{"compound": "second transition state in the aqueous cleavage of the Si-H bond of Si(BH3⁻)(SiH3)(OH)-H (a cluster model of silicon with boron) by HF", "system": "3 further explicit waters, etchant at 1 mol/L, associative path; at this point: Si-H breaks and 3 H transfers", "method": "ωB97M-V/SMD//B3LYP-D4", "WBI of the Si–H bond to the leaving group": 0.57, "partial charge on the central Si from IAO population analysis [e]": 0.98, "q_IAO(leaving H) [e]": -0.33}
{"compound": "magnesium-doped tetragonal Hf0.5Zr0.5O2 (P42/nmc), 3.12% of cation sites, with O vacancies on 1.56% (compensating) plus 3.12% (uncompensated) of O sites", "system": "σ = 0, single SQS configuration, Zr16Hf15MgO61", "method": "r²SCAN+rVV10", "remark": "the tetragonal cell is distorted, and is tetragonal only on average", "crystallographic density [g/cc]": 8.034}
{"compound": "gaseous CH2NMe2", "system": "name: dimethylaminomethyl radical", "method": "PBE0-D3(BJ)//ωB97X-D3(BJ)", "remark": "this method's mean absolute error is over its lab check's limit; the ion is at best metastable", "EA_adiab [eV]": -0.45}
{"compound": "breakup of surface-bound Ti(NH) into an adsorbed TiN fragment and one hydrogen adatom on the nitrogen/titanium-terminated (100) face of TiN", "method": "harmonic transition-state theory on RPBE//rev-vdW-DF2", "remark": "the barrier may be too low, as DFT didn't follow the whole path", "log10 of the forward rate constant in s⁻¹ at 200 °C": 4.8, "log10 of the forward rate constant in s⁻¹ at 300 °C": 6.0, "log10 of the forward rate constant in s⁻¹ at 400 °C": 6.9, "lg(k_rev/s⁻¹) at 300 °C, site-normalised, unit coverages": 10.7}
{"compound": "rutile TiO2", "system": "(110) film at -2% biaxial strain, space group Imma, the ideal rutile cell's axes a ≤ b", "method": "DFT (LDA)", "remark": "not checked against measurements", "a-axis length [Å]": 4.532, "cell length b [Å]": 4.532, "unit-cell edge length c [Å]": 2.861, "formula-unit volume [Å³]": 29.36, "maximum angular distortion of the unit cell from 90° [deg]": 1.8}
{"compound": "gaseous MoF5Cl⁻", "system": "doublet, anion of: chloropentafluoromolybdenum", "method": "ωB97X-D3(BJ)", "∠(F–Mo–F)_max [deg]": 180}
{"compound": "the aqueous equilibrium [Co(H2O)6]²⁺ + C4H4O4²⁻ ⇌ [Co(C4H4O4)(H2O)5] + H2O", "system": "ligand, in any protonation state: succinate", "method": "PBE0-D3(BJ)/SMD//B3LYP-D4 with no outer waters", "remark": "the same calculation in ωB97M-V/SMD missed its lab check; the method's mean absolute error on like measurements is 8.8 log units", "log10 K_assoc at T = 25 °C": 13.5}
{"compound": "non-crystalline La2Si2O7", "system": "reaction La-O + HF → La-F + H-O of one molecule with one La-O bond, for one 2.46 Å bond chosen as representative, with 6 O around the La under attack and 1 Si plus 2 La around the leaving O, at 120° and 132° to the bond", "method": "rev-vdW-DF2 on r²SCAN+rVV10 geometries", "remark": "the same calculation in r2SCAN+rVV10 missed its lab check on reaction energies; a learned potential made the glass; other bonds change too; the search is unsure in glasses with a metal; the molecule falls apart with no barrier", "reaction energy ΔE referenced to the isolated molecule and the bare glass, negative if favorable [eV]": -0.37}
{"compound": "amorphous indium zinc oxide with an atomic In:Zn ratio of 2:1", "system": "Zn atom (neighbours O at 1.98, 2.04, 2.06, 2.10 and 2.14 Å; nearest metal Zn at 2.85 Å; 2.65 Å from the defect) at interstitial H (charge +1; as a hydroxyl; nearest metals In at 2.6 Å, In at 2.6 Å, Zn at 2.7 Å, Zn at 2.8 Å and Zn at 3.0 Å)", "method": "HSE06 ΔSCF on r²SCAN geometries", "remark": "not checked against measurements; a learned potential made the glass; includes a lasting rearrangement of the glass; without the cell's charged background, about 0.2 eV higher per unit of positive charge", "Zn 2p core-level shift (CLS) from the mean Zn binding energy in the pristine film [eV]": -0.05}
{"compound": "amorphous oxide with a metal composition of In:Ga:Zn = 5:1:6", "system": "O atom (bonded to 3 In and 1 Zn at 1.98 to 2.35 Å), pristine structure from quench run 2", "method": "HSE06 on r²SCAN geometries", "remark": "such values missed their lab check; a learned potential made the glass", "¹⁷O quadrupole coupling C_Q (eQV_zz/h) [MHz]": -3.74}
{"compound": "amorphous oxide with a metal composition of In:Ga:Zn = 1:1:2", "system": "In atom (bonded to 5 O; 2.94 Å from the defect) at an O vacancy (charge 0; the missing O was bonded to 1 Ga and 3 Zn; nearest metals Ga at 1.4 Å, Zn at 1.7 Å, Zn at 2.0 Å, Zn at 2.2 Å and In at 2.9 Å)", "method": "LAK on r²SCAN geometries", "remark": "such values missed their lab check, which had only other elements; a learned potential made the glass", "C_Q(¹¹⁵In) [MHz]": 278}
{"compound": "conversion of Ta(NH3)F3* to Ta(NH2)(HF)F2* on N-terminated ε-TaN(10-11)", "method": "harmonic transition-state theory on rev-vdW-DF2", "remark": "this method missed its lab check on barriers; the saddle has no imaginary mode on a rigid slab; a lower path, on which other bonds change too, may exist", "log10 of the forward rate constant in s⁻¹ at 200 °C": -7.0, "log10 of the forward rate constant in s⁻¹ at 300 °C": -3.5, "log10 of the forward rate constant in s⁻¹ at 400 °C": -1.0, "300 °C reverse rate constant, log10(k/s⁻¹)": 5.5}